{"formula": "SnW2MoS8", "sg": "P3m1", "case": "neutral S_W (site 1 of 2), 36 atoms per supercell, pure elements as reference", "xc": "DFT-PBE", "remark": "doubtful: it includes the strain energy of another functional's geometry", "formation energy E_f [eV]": 5.40}